Calculated properties

r²SCAN+rVV10 predicts that the reaction O-[C5H13O2Si]* + HfI4 → O-HfI3* + [C5H13O2Si]I at a full inhibitor layer of trimethoxy(propyl)silane (bound by Si(nPr)(OMe)3 + H* → SiC5H13O2* + CH4O; 2.8 per nm²) on amorphous SiO₂ with 4.1 OH per 100 Å² of surface (1.45 nm² cell) (remark: not checked against measurements; one patch of a glass that a learned potential made; the separated products may be too high; the slab has a lower form) has a net reaction energy with reactants and products at infinite separation of 0.00 eV.
r²SCAN+rVV10 gives the reaction SiMe3(OMe) → C4H11OSi* + H* (by C-H scission; SiMe3(OMe) = methoxytrimethylsilane) on bare Cu(111) (0.88 nm² cell) (remark: not checked against measurements) a final-state energy with products adsorbed, relative to reactants at infinite separation of -0.37 eV.
HSE06-D3(BJ)//r²SCAN+rVV10 gives the reaction SiH3(g) + Cl* → SiH3Cl(g) (abstraction by a radical) at a surface Si atom that is rebonded to a step on stepped Si(001)-2x1:Cl surface, SB steps, rebonded edge structure (4.73 nm² cell) (remark: not checked against measurements) a net reaction energy including product desorption, from separated reactants to separated products of -0.51 eV, a pre-desorption reaction energy, from separated reactants to adsorbed products of -1.00 eV and a ΔE_des of the gaseous product of 0.49 eV.
r²SCAN+rVV10//rev-vdW-DF2 predicts that the reaction RuO(Cp)* → RuO* + (Cp)* on Ru(0001) (remark: this method puts whole depositions too far uphill) has a ΔEr (each adsorbed species calculated separately) of -0.10 eV.